{"compound": "4H-SiC", "system": "nearest-neighbor As_Si–Ga_Si pair, 4H polytype, charge 0, on the Si site with 4 C at 1.88 to 1.89 Å and the Si site with 4 C at 1.89 to 1.90 Å, atom: As with 4 C at 1.89 to 1.93 Å, part of the defect", "method": "r2SCAN ΔSCF", "remark": "such values missed their lab check", "As 3d XPS chemical shift vs. As on the Si site (q = +1) [eV]": -0.50, "initial-state term of ΔEB(As 3d) (reference: As on the Si site, defect charge +1) [eV]": -0.50, "core-hole screening contribution to the As 3d binding-energy shift with respect to substitutional As_Si with charge +1 [eV]": 0.00}
{"compound": "zinc-blende GaAs", "system": "nearest-neighbor Zn_Ga–Li_i pair, charge 0, atom: As with 3 Ga at 2.45 to 2.47 Å, 1 Li at 2.46 Å and 1 Zn at 2.50 Å, 2.5 Å from the defect", "method": "PBEsol ΔSCF on r2SCAN geometries", "remark": "such values missed their lab check; one k-point can split like atoms by about 0.3 eV", "EB(As 3d) − EB(As 3d, perfect crystal) [eV]": -0.12}
{"compound": "wurtzite GaN", "system": "nearest-neighbor As_N–Be_Ga pair, charge -1, atom: As with 1 Be at 2.12 Å and 3 Ga at 2.26 Å, part of the defect", "method": "HSE06 ΔSCF on r2SCAN geometries", "remark": "such values missed their lab check", "As 3d XPS chemical shift vs. As on the Ga site (q = +2) [eV]": -5.98}
{"compound": "zinc-blende AlAs", "system": "nearest-neighbor Be_Al–H_i pair, charge 0, atom: As with 1 H at 1.53 Å and 3 Al at 2.47 Å, 1.5 Å from the defect", "method": "HSE06 ΔSCF on r2SCAN geometries", "remark": "such values missed their lab check; one k-point can split like atoms by about 0.3 eV", "EB(As 3d) − EB(As 3d, perfect crystal) [eV]": 0.72}
{"compound": "Al2O3/As-terminated In0.5Ga0.5As(001)", "system": "As atom (bonded to 1 Ga at 2.41 Å, 1 Al at 2.56 Å and 1 In at 2.69 Å; 4.2 Å from the defect's centre; 0.6 Å into the In0.5Ga0.5As from the interface) at an As dangling bond (backed by one As, one Ga and one In) with S in place of the As (charge -2; 1.0 Å into the In0.5Ga0.5As from the interface) in a stack", "method": "r2SCAN ΔSCF on HSE06 geometries", "remark": "atoms' shifts narrowly missed their lab check; one small model of the interface; the alloy is an ordered stand-in; includes a wider rearrangement of the stack", "As 3d binding energy shift with respect to the same atom without the defect [eV]": -1.14}
{"compound": "CuAu-I ordered In0.5Ga0.5As", "space_group": "P-4m2", "system": "Os_Ga, In and Ga in alternate (001) planes (the real alloy is mostly random), charge +1, atom: As with 1 Os at 2.37 Å, 1 Ga at 2.54 Å and 2 In at 2.67 Å, 2.4 Å from the defect", "method": "PBEsol ΔSCF on r2SCAN geometries", "remark": "such values missed their lab check; one k-point can split like atoms by about 0.3 eV", "EB(As 3d) − EB(As 3d, perfect crystal) [eV]": 0.28}